Q: What does DFT-HSE06 give for SnGaCaH [P3m1]?
A: The calculated minimum direct band gap is 1.58 eV, the calculated electronic band gap E_g with SOC included is 0.53 eV and the calculated spin-orbit-corrected direct band-gap energy is 1.39 eV.

Task: estimate the DFT-r2SCAN result for NiCoLaAs2 [P4/nmm].
Answer: CIELAB lightness 73, a* (CIELAB colour) -4, colour coordinate b* 2 and CIELAB chroma 4